Simulation summary

We ran HISS on an O vacancy near the interface of orthorhombic Hf0.5Zr0.5O2(100) on amorphous SiO2 (5.0 Å into the amorphous SiO2 from interface 1, total charge 0, reaction: Si-Si + H2 → Si-H + H-Si) (remark: one path at one site in one model; may include a change elsewhere in the stack; not checked against measurements) and found that its Ea,fwd is 2.23 eV, its back-reaction barrier, Eb,rev is 3.03 eV and its reaction energy ΔEr (EFS − EIS) is -0.79 eV. We ran r2SCAN meta-GGA on a •C≡Si_3 centre near the polar-face 4H-SiC/SiO2 interface (0.8 Å into the 4H-SiC from interface 2, the C face, (000-1), of 4H-SiC against SiO2, total charge 0, reaction: C-H + HCl → C-Cl + H2) (remark: one path at one site in one model; not checked against measurements) and found that its Ea,fwd is 6.22 eV, its back-reaction barrier, Eb,rev is 3.81 eV and its reaction energy ΔEr (EFS − EIS) is 2.41 eV. We ran HSE06 hybrid DFT on a Si dangling bond (backed by two Si and one Ge, a model of the Pb1 centre) near the interface of SiO2 on Si0.75Ge0.25(001) strained to Si (1.0 Å into the Si0.75Ge0.25 from interface 1, total charge 0, reaction: Si• + H2O → Si-OH + H) (remark: one path at one site in one model; the released atom ends up bonded, not free; not checked against measurements) and found that its Ea,fwd is 2.02 eV, its back-reaction barrier, Eb,rev is 1.94 eV and its reaction energy ΔEr (EFS − EIS) is 0.08 eV. When nitrogen vacancy (V_N) in the vicinity of the Al2O3/GaN(0001) interface (0.9 Å into the GaN from interface 2, the N face, (000-1), of GaN against Al2O3, total charge +2, reaction: H in the N vacancy → the vacancy + H on a nearby anion) is calculated with HSE06 hybrid DFT (remark: one path at one site in one model; not checked against measurements), the Ea,fwd is 1.99 eV.